Calculated properties

| Crystal | Symmetry | System | Functional | Remark | Result |
|---|---|---|---|---|---|
| RbIrF₆ | R-3m | - | DFT (r2SCAN) | - | largest spin moment on one atom 1.323 μB |
| Fe₅Ir | Amm2 | - | DFT (r2SCAN) | doubtful | largest spin moment on one atom 2.734 μB |
| FePtO₃ | Cmmm | - | hybrid DFT (HSE06) | - | largest spin moment on one atom 3.716 μB |
| Sm₂CN₂O₂ | P-3m1 | - | LDA+U | - | largest spin moment on one atom 4.849 μB |
| VSe | Cmcm | -1.5% uniaxial strain along [010] | hybrid DFT (HSE06) | - | largest spin moment on one atom 2.513 μB |
| Nd2FeCoO6 | P4/mmm | at 5 GPa | DFT (PBEsol) | - | largest spin moment on one atom 2.932 μB |
| Mg2CrTaN4 | P2/m | +1.5% uniaxial strain along [100] | hybrid DFT (HSE06) | - | largest spin moment on one atom 2.806 μB; energy relative to the unstrained cell 2.878 meV/atom; uniaxial stress, positive in tension 6.347 GPa |
| MnN₂Se₂ | P-3m1 | +3% biaxial strain in the (0001) plane | hybrid DFT (HSE06) | - | largest spin moment on one atom 3.765 μB |